ZrBr4 (P2/c, No. 13); HSE06+D3; atomic volume 31.4 Å³ per atom
K4Ge2SiTe6 (P1, No. 1); PBEsol; net spin moment 0.00 μB per atom
Na2WS4 (I-42m, No. 121); r2SCAN+rVV10; formation energy per atom -0.93 eV per atom
Ba2MgOsO6 (Fm-3m, No. 225); r2SCAN; formation energy per atom -2.46 eV per atom